ωB97M-V//ωB97X-D3(BJ) run on gaseous W(CO)5(CNMe)⁻, in loosely held pieces, anion of: pentacarbonyl(methyl isocyanide)tungsten finished: ground-state multiplicity = 2